Computed values

oxygen vacancy (V_O) close to the interface between amorphous HfO<sub>2</sub> and amorphous InGa<sub>3</sub>Zn<sub>2</sub>O<sub>8</sub>, 1.4 Å deep in a-InGa<sub>3</sub>Zn<sub>2</sub>O<sub>8</sub>, measured from interface 1 by TASK (remark: one site in one model; shallow levels aren't counted; includes a wider rearrangement of the stack; a lower structure may be missing) -> q for E<sub>VBM</sub> ≤ E<sub>F</sub> ≤ E<sub>CBM</sub> in a-InGa<sub>3</sub>Zn<sub>2</sub>O<sub>8</sub> 2 e